Formula & System & Theory & Remark & Result \\
\hline
elementary step H2O* + * → OH* + H* on Ru(0001) & - & optB88-vdW//rev-vdW-DF2 & the same calculation in rev-vdW-DF2 missed its lab check & activation barrier from the adsorbed reactant 0.84 eV; energy of the transition state relative to the gas-phase reactant 0.23 eV \\
SiH2OC(CH3)(CHC(CH3)(O))* → acac* + SiH2* on Ir(211) & acac: acetylacetonate & optB88-vdW//rev-vdW-DF2 & the same calculation in rev-vdW-DF2 missed its lab check; a pose with a barely broken bond is lower; the saddle has no imaginary mode on a rigid slab; the barrier may be too low, as DFT didn't follow the whole path & activation barrier from the adsorbed reactant 0.74 eV \\
elementary step CH3CH2CHCH2* + * → CH3CHCHCH2* + H* on Mo(110) & - & rev-vdW-DF2 & this method missed its lab check & activation barrier from the adsorbed reactant 0.37 eV; energy of the transition state relative to the gas-phase reactant -1.52 eV \\
reaction Ti(CH3NCH2)(N(CH3)2)3* → Ti(N(CH3)2)3* + CH3NCH2* on Si-terminated C49-TiSi2(021) (axes a < c < b) & - & rev-vdW-DF2 & this method missed its lab check; the saddle has no imaginary mode on a rigid slab; the barrier may be too low, as DFT didn't follow the whole path & activation barrier from the adsorbed reactant 1.24 eV \\
elementary step CHF3* + * → CF3* + H* on Rh(111) & - & r2SCAN+rVV10//rev-vdW-DF2 & the same calculation in rev-vdW-DF2 missed its lab check; the slab's lower magnetic state isn't used & activation barrier from the adsorbed reactant 0.83 eV; energy of the transition state relative to the gas-phase reactant 0.55 eV \\